At the r2SCAN+D3(BJ)-ATM level, thortveitite-type Sc2Ge2O7 in C2/m (remark: doubtful: it includes the strain energy of another functional's geometry) shows an enthalpy of formation of -2.80 eV per atom. At the HSE06 hybrid DFT level, Sc3Ga4Ge2 in P-62m (remark: doubtful: it includes the strain energy of another functional's geometry) shows an enthalpy of formation of -0.55 eV per atom. According to rVV10, HfZr2S2Te3Se in Cm has an enthalpy of formation of -1.18 eV per atom. According to r2SCAN meta-GGA, BaMgPF in P4/nmm has an enthalpy of formation of -2.31 eV per atom. According to revTPSS, a free-standing 2D crystal of ReSTe in P-1 (1 layer) (remark: doubtful: it includes the strain energy of another functional's geometry) has an enthalpy of formation of -0.32 eV per atom. At the PET-MAD-S 1.6 (machine-learned potential) level, In4AlP2Sb3 in C2 shows an enthalpy of formation of -0.29 eV per atom. According to r2SCAN meta-GGA, Ti3VRh4 in I4/mmm has an enthalpy of formation of -0.71 eV per atom. At the optPBE-vdW level, Cr4Fe8AlGa3 in P-43m (remark: doubtful) shows an enthalpy of formation of -0.01 eV per atom. At the r2SCAN meta-GGA level, SrCaCd2P3 in Cm shows an enthalpy of formation of -0.85 eV per atom. According to OFR2, La3Ti2N6 in I4/mmm (remark: doubtful: it includes the strain energy of another functional's geometry) has an enthalpy of formation of -1.69 eV per atom. According to PET-OMat-S (machine-learned potential), PdCuBr6 in C2/m (remark: doubtful: it includes the strain energy of another functional's geometry) has an enthalpy of formation of -0.38 eV per atom. According to r2SCAN meta-GGA, a sheet of Si2Se in Cmcm (1 layer) (remark: doubtful: it includes the strain energy of another functional's geometry) has an enthalpy of formation of -0.19 eV per atom. At the PET-OMat-S (machine-learned potential) level, Ba3SrMg4Ag4 in Amm2 shows an enthalpy of formation of -0.22 eV per atom. According to DFT (PBEsol), ZrPt7Si2 in I4/mmm has an enthalpy of formation of -0.90 eV per atom. At the HSE06 hybrid DFT level, Sr2OTe in Cmcm shows an enthalpy of formation of -2.28 eV per atom. At the HSE06 hybrid DFT level, Ru4NiSi5 in C2/m (remark: doubtful: it includes the strain energy of another functional's geometry) shows an enthalpy of formation of -0.64 eV per atom. At the DFT-LDA level, Mg2Ag3In in Cmmm (remark: doubtful: it includes the strain energy of another functional's geometry) shows an enthalpy of formation of -0.21 eV per atom. At the PBEsol+D3(BJ) level, CaMgSn2P4O16 in C2/m (remark: doubtful: it includes the strain energy of another functional's geometry) shows an enthalpy of formation of -2.33 eV per atom. At the TM level, La8As5P in I-4 (remark: doubtful: it includes the strain energy of another functional's geometry) shows an enthalpy of formation of -1.41 eV per atom. At the DFT (PBEsol) level, monoclinic BaIrO3 in C2/m shows an enthalpy of formation of -1.70 eV per atom. According to DFT-LDA, AgSnSiAs3 in P1 has an enthalpy of formation of 0.03 eV per atom. According to PBEsol+D3(BJ), Mg2Si3O8 in C2/m (remark: doubtful: it includes the strain energy of another functional's geometry) has an enthalpy of formation of -2.93 eV per atom. According to DFT (PBEsol), BaIr4Ge6 in I-42m has an enthalpy of formation of -0.42 eV per atom. According to BEEF-vdW, Pt2AgCu4 in R3m (remark: doubtful: it includes the strain energy of another functional's geometry) has an enthalpy of formation of -0.02 eV per atom.